Calculated properties

Compound & Symmetry & Case & Method & Volume [A^3/atom] \\
\hline
In$_3$CuP$_2$Te$_2$ & P$\bar{4}$m2 & - & r2SCAN+rVV10 & 27.6 \\
In$_2$V$_{0.75}$Ti$_{0.25}$O$_5$ & Pna2$_1$ & randomly substituted solid solution & r2SCAN+U & 11.8 \\
Sn2Te3 & R-3m & - & r2SCAN+rVV10 & 31.7 \\
V$_4$Mg$_2$O$_9$ & C2/c & - & DFT-r2SCAN & 9.9 \\
LaLu$_{0.75}$Sc$_{0.25}$O$_3$ & Pnma & randomly substituted solid solution & DFT-r2SCAN & 14.3 \\
VAg$_2$F$_8$ & C2/m & - & r2SCAN+rVV10 & 13.2 \\
LaAuGe$_{0.5}$Sn$_{0.5}$ & P6$_3$mc & randomly substituted solid solution & DFT-r2SCAN & 25.2 \\
Sc$_5$O$_7$ & C2/m & - & DFT-r2SCAN & 10.9 \\
W$_{0.75}$V$_{0.25}$ & Im$\bar{3}$m & randomly substituted solid solution & DFT-r2SCAN & 15.2 \\
Ni0.875Ge0.125O & Fm-3m & random alloy & r2SCAN+U & 9.7 \\
ZnLaPO & P4/nmm & - & DFT-r2SCAN & 18.1 \\
NiTa$_{1.5}$Sb$_{0.5}$O$_6$ & P4$_2$/mnm & randomly substituted solid solution & r2SCAN+U & 11.3 \\